crystal; space group; method; average volume per atom [Å³/atom]
Hf2Si; R-3m; DFT-PBE; 21.0
Al3P2As; Imm2; DFT-r2SCAN; 21.2